formula	system	theory	remark	half of the polarisation reversal 2P_s along the c-axis [μC/cm²]
polar orthorhombic (Pca21) Hf0.5Zr0.5O2	stress-free, one quasi-random Hf16Zr16O64 cell, uniform polarization reversal with the polar and spacer layers swapping roles	LDA	not checked against measurements	56.6
polar orthorhombic (Pca21) HfO2	stress-free, uniform polarization reversal with the polar and spacer layers swapping roles	GGA-PBEsol	not checked against measurements	54.4
wurtzite-type ZnO with magnesium substituted on 66.7% of the cation sites	uniform switching path through layered-hexagonal, (0001) film, ε_biax = -3%, one quasirandom Mg₃₂Zn₁₆O₄₈ cell	GGA-PBEsol	-	91.8
wurtzite-type AlN with boron substituted on 4.17% of the cation sites	uniform switching path through layered-hexagonal, (0001) film, ε_biax = +1%, one quasirandom Al₄₆B₂N₄₈ cell	LDA	-	133.1